Computed values

Task: estimate the r²SCAN result for a substitutional Ge impurity at the Fe site (GeFe) (site 1 of 2) in 6H-BaFeO3 (substitution level 1/6).
Answer: density of states within about 0.4 eV of the Fermi level 0.164 states/eV per atom, spin polarisation near the Fermi level 50.37 %, net spin moment of the cell 20 μB and largest spin moment on one atom 3.833 μB

Task: estimate the SevenNet-0 (machine-learned potential) result for LaNi3PtGa6 (Amm2, No. 38).
Answer: shear modulus (Hill average) 24.52 GPa, Young's modulus (Hill average) 68.67 GPa, highest zone-centre vibration of the computed cell 209.9 cm⁻¹, energy of mixing from LaPt4Ga6 and LaNi4Ga6 in the P-6m2 structure -8.826 meV/atom, Poisson's ratio (Hill average) 0.400 and longitudinal speed of sound in a polycrystal 4.103 km/s

Task: estimate the vdW-DF2 result for a substitutional Sb impurity at the Pt site (SbPt) (next to 6 S) in a sheet of Pt3SeS5 (substitution level 1/9) (remark: doubtful).
Answer: electron affinity 4.9 eV

Task: estimate the r²SCAN+SOC result for Sn substituting for Pt in B20 PtAl (P213) (1 in 16).
Answer: density of states within about 0.4 eV of the Fermi level 0.227 states/eV per atom

Q: What does LAK give for 3C-GeC?
A: The energy of mixing from C and Ge in the Fd-3m structure is 374.0 meV/atom.

Q: What does r²SCAN give for a neutral Pd-on-In antisite defect (PdIn) in Zr3Pd2In (P4/mmm, No. 123) (pure-element reservoirs, 24-atom supercell)?
A: The defect formation energy is 0.2 eV.

Task: estimate the r²SCAN result for ordered Cd0.75Zn0.25Se0.75Te0.25 (Pmm2, No. 25).
Answer: lattice constant a 4.311 Å, lattice constant b 4.340 Å and lattice constant c 12.29 Å

Q: What does BEEF-vdW give for a (110)-oriented slab of Sr4RhAg2 (slab thickness of about 13 Å, surface indexed in the ordered cell)?
A: The density of states within about 0.2 eV of the Fermi level is 0.681 states/eV per atom.

Task: estimate the DFT-LDA result for PtRhNiAl3 (I4/mmm, No. 139) (remark: doubtful: it includes the strain energy of another functional's geometry).
Answer: energy of formation -0.9 eV/atom

Q: What does GGA-PBEsol give for a neutral Cr-site vacancy (VCr) (site 2 of 3) in NbCrCo (Amm2, No. 38) (pure-element reservoirs, 36-atom supercell)?
A: The defect formation energy is 2.1 eV.

Task: estimate the r²SCAN+D4 result for the (100) surface plane of Sr2As (I4/mmm, No. 139) (9.5 Å thick film).
Answer: surface energy 0.4 J/m2

Q: What does SG4 give for a neutral interstitial F atom (F_{i}) in BiIn2Sb3Te9 (P1, No. 1) (30-site supercell)?
A: The density of states within about 0.4 eV of the Fermi level is 0.364 states/eV per atom.

Q: What does r²SCAN+D3(BJ) give for ordered HfSnS3.5Se0.5 (Pm, No. 6)?
A: The calculated widest gap near the Fermi level is 0.369 eV and the calculated gap between filled and empty levels is 0.369 eV.

Task: estimate the HISS result for the (001) surface plane of ferropseudobrookite (FeTi2O5) (5.0 Å thick film).
Answer: largest spin moment on one atom 3.541 μB

Task: estimate the HISS result for the (11-20) surface plane of Nb4AlSiC2 (P-6m2, No. 187) (6.3 Å thick film).
Answer: density of states within about 0.2 eV of the Fermi level 0.336 states/eV per atom

Q: What does r²SCAN give for a substitutional Se impurity at the Te site (SeTe) (4-fold site) in Pd3Te4 (C2/m, No. 12) (substitution level 1/16)?
A: The density of states within about 0.4 eV of the Fermi level is 0.501 states/eV per atom.

Q: What does HSE give for the (11-20) surface plane of ZrAuIn (P6_3mc, No. 186) (9.1 Å thick film)?
A: The density of states within about 0.2 eV of the Fermi level is 0.564 states/eV per atom.

Task: estimate the GGA-PBEsol result for a substitutional Pb impurity at the Sc site (PbSc) (site 2 of 2) in LaY3Sc4O12 (Pm, No. 6) (substitution level 1/8).
Answer: calculated widest gap near the Fermi level 1.892 eV and calculated gap between filled and empty levels 0.000 eV

Task: estimate the BLYP result for the (100) surface plane of TiPd2Au4 (C2/m, No. 12) (9.0 Å thick film).
Answer: work function 4.5 eV

Task: estimate the SevenNet-0 (machine-learned potential) result for Ba3Sr3S2Te2Se2 (P2/m).
Answer: volume 36 Å³/atom

Task: estimate the HSEsol result for the (010) surface plane of V2Ti2O7 (P-1, No. 2) (10.0 Å thick film).
Answer: calculated band gap 2.1 eV

Task: estimate the HSE result for ordered Cd0.375Zn0.625S0.75Te0.25 (P3m1, No. 156).
Answer: calculated widest gap near the Fermi level 1.212 eV and calculated gap between filled and empty levels 1.212 eV

Q: What does DFT-LDA give for the (001) surface plane of Ni8Al (I4/mmm, No. 139) (3.5 Å thick film) (remark: doubtful: it includes the strain energy of another functional's geometry)?
A: The surface energy is 3.2 J/m2.

Task: estimate the GGA-PBEsol result for a substitutional Se impurity at the O site (SeO) in CaSc2O4 (I4_1/amd, No. 141) (substitution level 1/16).
Answer: substitution energy 4.0 eV